ωB97M-V/SMD//B3LYP-D4 predicts that the aqueous cleavage of the Zn-O bond of Zn(OH)(H2O)2-OSn(OH)3 (a cluster model of an oxide of In, Ga, Zn or Sn, such as IGZO or ITO) by OH⁻ (3 further explicit waters, etchant at 1 mol/L, hydrolysis) (remark: this method missed its lab check; includes the metal's uptake of water; the metal may hold too few waters; forms with a further bridge, which can be much lower, were left out) has an electronic energy of the transition state relative to the separated reactants (Zn-O forms and Zn-O breaks) of -163.0 kJ/mol and an E<sub>elec</sub>(PC) rel. to isolated reactants of -186.4 kJ mol⁻¹.